Calculated properties

rhombohedral Sc2GaAl2N5 (R-3m), constrained to the Sc2InAl2N5 lattice by PBEsol (remark: without LO-TO splitting) → ω_max(Γ) 686 1/cm